nadorite (PbSbO2Cl) by HSE06 → calculated band gap 2.77 eV
Y4TaN5 (No. 79) by HSE06 → calculated band gap 0.00 eV
BaCuZn2 (R-3m), (11-20) surface, 6.4 Å film by SOGGA → calculated band gap 0.00 eV
PbCdSe2 (P63mc) by rev-vdW-DF2 → calculated band gap 1.02 eV